Computed values

* manganese thiophosphate in #12: r²SCAN+rVV10 (remark: not the ground state) mean interlayer distance 6.488 Å
* B2 ScRu, Nb incorporated on the Sc sublattice, 1 in every 16 substituted: MACE-MPA-0 (machine-learned potential) energy of substitution -0.69 eV
* ordered WSe₁.₅Te₀.₅ in #156, Ta incorporated on the W sublattice (next to 6 Se), 1 in every 8 substituted: PBE+D3(BJ) lattice parameter along the a axis 3.352 Å, lattice parameter c 12.88 Å, mean dopant-site bond length (CN = 6) 2.572 Å, lattice volume change on a per-atom basis 0.485 %
* Co1 Fe2 Ni1 (110) surface in #47, 6.2 Å thick film: PBE specific surface energy 2.08 J m⁻²